Formula	Case	Method	dNN(S–Bi) at q = 0 [Å]	Displacement of S from the lattice site in charge state 0 [Å]
rhombohedral Bi2Te3	S-for-Te substitution, occupying the 6c position, with site-to-neighbor distances to 3 Bi and 2 Te averaging 3.36 Å	DD-RSH-CAM	2.76	0.48